First-principles data

MACE-MPA-0 (machine-learned potential) run on CoGaS8W4 (space group F-43m, no. 216) finished: V/N = 17 Å³ per atom
r2SCAN+D3(BJ)+SOC run on CSr3 (space group Cmme, no. 67), P = 0.5 GPa finished: DOS within ~0.2 eV of E_F = 0.999 states/eV per atom
HSE06 run on HfO8Ta2V (space group C222, no. 21) finished: largest atomic spin magnetic moment = 2.571 Bohr magnetons
PET-MAD-S 1.6 (machine-learned potential) run on F6PbPd (space group R-3m, no. 166) (remark: without LO-TO splitting) finished: top zone-centre optical mode = 558 cm-1
SCAN run on HfMn3Zr2 (space group P-3m1, no. 164), ferromagnetically ordered finished: computed band gap = 0.0 eV
PBEsol run on Co5Fe5NiPt (space group Imm2, no. 44), biaxially strained by +1% in the (001) plane finished: total magnetic moment per atom = 1.9 Bohr magnetons per atom
r2SCAN+D3(BJ) run on C7H6N4Se (space group P-1, no. 2) finished: V/N = 11 Å³ per atom
r2SCAN run on Hf3Ni4Ti3Zn2 (space group I4mm, no. 107), I4mm ordering, 78% unlike pairs finished: density ρ = 9.498 g/cc, average nearest-neighbor distance ⟨d_NN⟩ = 2.663 angstrom, lattice constant a = 4.376 angstrom, lattice parameter c = 19.08 angstrom
HSE06+D3 run on Pt2S3Se3Sn (space group P3m1, no. 156), biaxially strained by -0.8% in the (0001) plane finished: V/N = 21 Å³ per atom
HSE06 run on Cu2Rh5 (space group Immm, no. 71), fixed Co5Cu2 cell finished: DOS within ~0.2 eV of E_F = 0.671 states/eV per atom
PET-OMat-S (machine-learned potential) run on Ca3Hf2Se7 (space group I4/mmm, no. 139) (remark: without LO-TO splitting) finished: top zone-centre optical mode = 250 cm-1
PET-OMat-S (machine-learned potential) run on Ge8NbV3 (space group Immm, no. 71) finished: V/N = 15 Å³ per atom